Simulation summary

## AlTa5C6 [P-3m1]
DFT (PBE) results
computed band-gap energy: 0.00 eV

## BiSbSe3, nanosheet, biaxial strain ε∥ = +4.8%
DFT (r2SCAN) results
remark: doubtful
electron affinity: 5.62 eV

## BaPbHf2O6 [#123]
DFT (PBE) results
remark: doubtful: it includes the strain energy of another functional's geometry
formation energy from the elements: -2.84 eV/atom

## HgSi4 [#69]
DFT-LDA results
density of electronic states g(E) within roughly 0.4 eV on either side of the Fermi level: 0.335 states/eV per atom

## ScInO3 [R-3c]
DFT (r2SCAN) results
CBM effective mass: 0.36 m0

## NaYSi2O6 [#123]
SevenNet-l3i5 (machine-learned potential) results
shear modulus (VRH average): 121.7 GPa
E_VRH: 307.2 GPa
elastic constant C11: 325.2 GPa
elastic constant C12: 146.6 GPa
elastic constant C13: 172.2 GPa
elastic constant C33: 305.1 GPa

## SnPb2S3 [#71], biaxially strained by +1.5% in the (001) plane
LAK results
strain energy Es: 3.707 meV/atom
direction-averaged in-plane stress σip (positive for tension): 1.440 GPa

## LiAgGa2Si2 [#164]
DFT (PBE) results
calculated density: 4.805 g/cm³
average distance from each atom to its closest neighbor: 2.578 Å

## BaZnPF [#129]
HSE06@PBE results
computed min. direct gap: 1.189 eV

## TiOsP [P-62m]
PET-OMat-S (machine-learned potential) results
atomic volume: 14.1 A^3/atom

## LaBiGa2S6 [#123], same cell size and shape as LaYGa2S6
DFT (PBE) results
computed band-gap energy: 0.00 eV

## ThBiSe [P4/nmm]
DFT (PBEsol) results
formation energy from the elements: -1.13 eV/atom

## Pt3SSe5 [#156]
rev-vdW-DF2 results
formation energy from the elements: -0.39 eV/atom

## Co4GeSi3 [#146]
MACE-MPA-0 (machine-learned potential) results
atomic volume: 11.1 A^3/atom

## ZnSnS2 [#166]
WC results
remark: without LO-TO splitting
highest Γ-point phonon frequency: 266 cm-1

## SnGeSi3 [#8]
vdW-DF-cx results
CBM effective mass: 0.23 m0

## Li3CuO3 [#136], biaxially strained by -1.5% in the (001) plane
DFT (PBE) results
lattice parameter along the a axis: 8.639 Å
lattice parameter c: 3.662 Å
calculated density: 3.217 g/cm³
average distance from each atom to its closest neighbor: 1.876 Å
minimum first-shell distance around Cu: 1.838 Å
maximum first-shell Cu–neighbour separation r_max: 1.885 Å
measured: unstrained Li3CuO3 (Li3AuO3 type, P42/mnm): a = 8.71, c = 3.58 Å (powder, X-ray diffraction), density 3.17 g/cm³ (powder)

## Fe3Co2Pt7 [#115]
EAM (force field) results
atomic volume: 13.2 A^3/atom

## NaBH8O7 [P-1], -2% biaxial strain in the (001) plane
PBE+D3(BJ) results
maximum first-shell H–neighbour separation r_max: 1.005 Å
strain component in the direction normal to (001): 1.851 %

## Sn2GeSi3N8 [Pm], -2% biaxial strain in the (001) plane
DFT (PBEsol) results
computed min. direct gap: 1.958 eV

## Mo2Re2SSe7 [#156], pressurized to 6 GPa
DFT-LDA results
density of electronic states g(E) within roughly 0.4 eV on either side of the Fermi level: 0.525 states/eV per atom

## fluorite-type Al2Cu [Fm-3m], +0.5% biaxial strain in the (111) plane
DFT (PBEsol) results
lattice parameter along the a axis: 5.743 Å
calculated density: 4.120 g/cm³
average distance from each atom to its closest neighbor: 2.479 Å
minimum first-shell distance around Cu: 2.479 Å
maximum first-shell Cu–neighbour separation r_max: 2.490 Å
strain component in the direction normal to (111): -0.301 %
measured: unstrained Al2Cu (θ, tetragonal, I4/mcm): density 4.34 g/cm³

## hcp tin
DFT (PBE) results
remark: doubtful
average Fermi velocity: 11.53 10⁵ m/s

## AsTe [#225], biaxially strained by +1% in the (001) plane, cell otherwise fixed
SevenNet-l3i5 (machine-learned potential) results
strain energy Es: 2.718 meV/atom
direction-averaged in-plane stress σip (positive for tension): 1.636 GPa